Computed values

[r2SCAN+rVV10] O1 Se1 Si1 [I2₁2₁2₁]: shear modulus = 29 GPa, Young's modulus = 68 GPa
[r2SCAN+rVV10] La4Ru2Cl [R-3m]: shear modulus = 15 GPa, Young's modulus = 41 GPa
[r²SCAN] intermetallic CoNi₆Cu [Fm3̄m]: shear modulus = 88 GPa, Young's modulus = 232 GPa
[r2SCAN+rVV10] barium magnesium titanium phosphide Ba₂Mg₂TiP₄ [P4₂/mcm]: shear modulus = 20 GPa, Young's modulus = 53 GPa